r2SCAN+rVV10 run on m-ZrO2 (111) slab in vacuum (P21/c, 5 cation layers), HF coverage of 1 per 49 Å² on each side (remark: the same calculation in HSE06 missed its lab check; sensitive to the arrangement of H; the k-mesh can miss a band edge) finished: bulk-referenced ionization potential (average of the two surfaces) = 7.65 eV
one-shot HSE06 on r2SCAN+rVV10 orbitals and geometries run on (0001)-cut slab of B4 (wurtzite, P63mc) GaN with 2 cationic layers and vacuum on both sides, 2×2 cell, with 1 × (N³⁻ added on the positive face and N³⁻ taken off on the negative face) per 35 Å² cell, faces named by its polarization as cut (remark: not checked against measurements; the film left that phase as it relaxed, and what it became depends on the search; the phase may yet survive in DFT; the k-mesh can miss a band edge) finished: IP of the P+ surface = 5.46 eV, ionization energy (IE) at the face with negative polarization charge = 5.89 eV, χ (P⁺ surface) = 3.02 eV, electron affinity (negative polarization face) = 3.45 eV, theoretical bandgap (counting any surface states) = 2.4 eV
r2SCAN+rVV10 run on a free-standing (001) film of 6 cation layers cut from polar orthorhombic (Pca21) HfO2, polar axis c, 1×2 cell, with 2 × (OH⁻ added on the positive face and H⁺ added on the negative face), doped with 1 Zr for Hf per 52 Å² cell, dopants in the outermost cation layer at the polarization's negative face (remark: not checked against measurements; sensitive to the arrangement of H; the k-mesh can miss a band edge) finished: IP of the P+ surface = 6.89 eV, ionization energy (IE) at the face with negative polarization charge = 5.79 eV, χ (P⁺ surface) = 2.71 eV, electron affinity (negative polarization face) = 1.62 eV, theoretical bandgap (counting any surface states) = 4.2 eV
r2SCAN+rVV10 run on isolated slab of 4 cation layers cleaved from bulk rutile TiO2 (P42/mnm) along the (110) plane, pristine surface (remark: the same calculation in HSE06 missed its lab check; the k-mesh can miss a band edge) finished: bulk-referenced ionization potential (average of the two surfaces) = 7.47 eV
r2SCAN+rVV10 run on vacuum-separated HfO2 (101) slab containing 6 cation planes and constructed from the tetragonal structure (space group P42/nmc), indexed to lattice parameters 3.6, 3.6 and 5.2 Å, clean slab, each 45 Å² surface cell containing 1 O vacancy and 2 Dy on outermost-layer Hf sites (remark: not checked against measurements; the doped film is only metastable; the k-mesh can miss a band edge; 4f levels left out) finished: IE (dopant-side face) = 6.95 eV, IP (far surface) = 7.04 eV, electron affinity (E_vac − EC), near-dopant face = 2.49 eV, EEA at the face opposite the dopant side = 2.58 eV, theoretical bandgap (counting any surface states) = 4.5 eV
r2SCAN+rVV10 run on isolated slab with 4 metal-atom layers built from bulk ferroelectric Pca21 HfO2 in the (101) orientation, polar axis ∥ c, adsorbate-free (remark: not checked against measurements; the k-mesh can miss a band edge) finished: IP of the P+ surface = 5.24 eV, ionization energy (IE) at the face with negative polarization charge = 6.38 eV, χ (P⁺ surface) = 1.93 eV, electron affinity (negative polarization face) = 3.07 eV, theoretical bandgap (counting any surface states) = 3.3 eV
r2SCAN+rVV10 run on free-standing (01-11) film of 6 cation layers cut from hexagonal (P-3m1) La2O3, 3.9 × 3.9 × 6.1 Å cell setting, -2% equibiaxial strain, adsorbate-free (remark: not checked against measurements; the k-mesh can miss a band edge) finished: average ionization potential of the two surfaces = 5.19 eV, depth of the conduction band minimum below the vacuum level, averaged over both faces = 1.25 eV, theoretical bandgap (counting any surface states) = 3.9 eV
one-shot HSE06 on r2SCAN+rVV10 orbitals and geometries run on unsupported (210) nanosheet of 16 cation layers taken from cubic rock-salt MgO (Fm-3m), double-sided adsorption, 2 HF per side per (2×1) cell of 39 Å² (remark: this method missed its lab check; sensitive to the arrangement of H; the k-mesh can miss a band edge) finished: bulk-referenced ionization potential (average of the two surfaces) = 7.17 eV
r2SCAN+rVV10 run on a free-standing (001) film of 6 cation layers cut from monoclinic (P21/c) HfO2, 2×1 cell, bare, doped with 1 Si for Hf per 53 Å² cell, dopants in the middle layers (remark: not checked against measurements; the k-mesh can miss a band edge) finished: ionisation energy on the higher-vacuum-level side = 7.42 eV, E_vac − E_VBM at the surface with the lower E_vac = 7.30 eV, electron affinity (EA) at the higher-vacuum-level face = 3.34 eV, electron affinity of the surface with the lower vacuum level = 3.21 eV, theoretical bandgap (counting any surface states) = 4.1 eV
one-shot HSE06 on r2SCAN+rVV10 orbitals and geometries run on isolated slab with 6 metal-atom layers built from bulk ferroelectric Pca21 ZrO2 in the (001) orientation, polar axis ∥ c, per 1×2 cell (53 Å²): 2 adsorbed OH⁻ (+P face), 2 adsorbed H⁺ (−P face), 1 Ge_Zr (outermost cation layer, +P face) (remark: not checked against measurements; sensitive to the arrangement of H; the k-mesh can miss a band edge) finished: IP of the P+ surface = 7.50 eV, ionization energy (IE) at the face with negative polarization charge = 6.68 eV, χ (P⁺ surface) = 2.20 eV, electron affinity (negative polarization face) = 1.38 eV, theoretical bandgap (counting any surface states) = 5.3 eV
one-shot HSE06 on r2SCAN+rVV10 orbitals and geometries run on isolated slab with 6 metal-atom layers built from bulk ferroelectric Pca21 ZrO2 in the (100) orientation, polar axis c, 1×2 cell, bare, doped with 1 La for Zr and 1 interstitial H per 51 Å² cell, dopants in the middle layers (remark: not checked against measurements; the k-mesh can miss a band edge) finished: ionisation energy on the higher-vacuum-level side = 8.35 eV, E_vac − E_VBM at the surface with the lower E_vac = 8.20 eV, electron affinity (EA) at the higher-vacuum-level face = 3.14 eV, electron affinity of the surface with the lower vacuum level = 2.99 eV, theoretical bandgap (counting any surface states) = 5.2 eV
one-shot HSE06 on r2SCAN+rVV10 orbitals and geometries run on free-standing (110) film of 11 cation layers cut from zinc blende (F-43m) ZnO, pristine surface, indexed using lattice parameters 4.5, 4.5 and 4.5 Å (remark: this method missed its lab check; the k-mesh can miss a band edge) finished: bulk-referenced ionization potential (average of the two surfaces) = 7.25 eV
r2SCAN+rVV10 run on (10-10)-cut slab of B4 (wurtzite, P63mc) AlN with 2 cationic layers and vacuum on both sides, pristine surface (remark: the same calculation in HSE06 missed its lab check; it may have no barrier to the lower form; only metastable; the k-mesh can miss a band edge) finished: bulk-referenced ionization potential (average of the two surfaces) = 6.22 eV